Compound, Symmetry, Functional, Net magnetic moment [μB per atom]
Bi2Hg3P4, C2/m, r2SCAN+rVV10, 0.00